First-principles data

| Compound | System | Functional | Remark | Result |
|---|---|---|---|---|
| amorphous indium-zinc oxide (1:2 In:Zn) | In atom (bonded to 5 O; 3.72 Å from the defect) at an O vacancy holding one H (charge -1; as H on metal; the missing O was bonded to 3 In and 1 Zn; nearest metals In at 2.2 Å, In at 2.2 Å, Zn at 2.3 Å, In at 2.3 Å and In at 3.1 Å) | LAK on r²SCAN geometries | such values missed their lab check, which had only other elements; a learned potential made the glass; it may ionize in a larger cell; metals trap two of the electrons, and in HSE06 such forms are almost never as stable as charge +1 | ¹¹⁵In quadrupolar coupling constant C_Q 185 MHz |
| amorphous indium-zinc oxide (5:1 In:Zn) | In atom (bonded to 6 O at 2.10 to 2.34 Å), defect-free, quenched sample 5 | r²SCAN with semicore states | such values missed their lab check, which had only other elements; a learned potential made the glass | ¹¹⁵In quadrupolar coupling constant C_Q -106 MHz |
| amorphous In-Zn oxide (In:Zn = 2:1) | In atom (bonded to 5 O; 2.42 Å from the defect) at interstitial H (charge -1; as a hydroxyl; nearest metals Zn at 2.2 Å, In at 2.3 Å, In at 2.4 Å, In at 2.6 Å and Zn at 2.7 Å) | LAK on r²SCAN geometries | such values missed their lab check, which had only other elements; a learned potential made the glass; it may ionize in a larger cell; metals trap two of the electrons, and in HSE06 such forms are almost never as stable as charge +1; includes a lasting rearrangement of the glass | ¹¹⁵In quadrupolar coupling constant C_Q 225 MHz |
| amorphous In-Ga-Zn oxide (In:Ga:Zn = 2:1:3) | In atom (neighbours O at 2.13, 2.19, 2.19, 2.22 and 2.23 Å; H at 1.97 Å; nearest metal Zn at 2.96 Å; 1.97 Å from the defect) at an O vacancy holding one H (charge +1; as H on metal; the missing O was bonded to 4 In; nearest metals In at 2.1 Å, In at 2.2 Å, In at 2.4 Å, In at 2.7 Å and Zn at 3.0 Å) | HSE06 on r²SCAN geometries | such values missed their lab check, which had only other elements; a learned potential made the glass | ¹¹⁵In quadrupolar coupling constant C_Q 175 MHz; quadrupolar asymmetry parameter ηQ 0.39 |
| InGaZnO4 quenched into the amorphous state at 3 K ps⁻¹ | In atom (bonded to 6 O; 3.49 Å from the defect) at interstitial H (charge -1; as H on metal; nearest metals Ga at 1.8 Å, In at 1.9 Å, Ga at 2.6 Å, In at 2.8 Å and Zn at 3.5 Å) | LAK on r²SCAN geometries | such values missed their lab check, which had only other elements; a learned potential made the glass; usually not the lowest form at this charge; includes a lasting rearrangement of the glass; the sign means little, as η is near 1 | ¹¹⁵In quadrupolar coupling constant C_Q 93 MHz |
| amorphous In-Ga oxide (In:Ga = 3:1) | In atom (bonded to 5 O; to 6 O without the defect; 3.49 Å from the defect) at an O vacancy (charge +2; the missing O was bonded to 2 In and 2 Ga; nearest metals Ga at 2.3 Å, In at 2.3 Å, Ga at 2.4 Å, In at 2.6 Å and Ga at 3.4 Å) | LAK on r²SCAN geometries | such values missed their lab check, which had only other elements; a learned potential made the glass; includes a lasting rearrangement of the glass | ¹¹⁵In quadrupolar coupling constant C_Q 209 MHz |